- Si, rhodium interstitial (Rh<sub>i</sub>), charge 0, spin 1/2, about C2v symmetry, nucleus: Si with 4 Si at 2.32 to 2.40 Å and 1 Rh at 2.41 Å, 2.41 Å from the atom with the most spin, mean of 2 alike: r2SCAN on HSE06 geometries (remark: sensitive to the k-mesh) atomic spin population (Voronoi partitioning) 0.062 electrons